Calculations on the recoil ejection of F from the surface of clean Si(100)-p(2×2) buckled-dimer surface after addition of 10.2 F atoms per nm² (outward normal impulse on an outermost fluorine atom bound to 1 surface silicon atom, 1.18 nm² simulation cell at 0 K) with r2SCAN yield a d(F–Si) for the bond to the surface before the kick of 1.60 angstrom and a Bader charge on the kicked F atom before the kick of -0.83 e.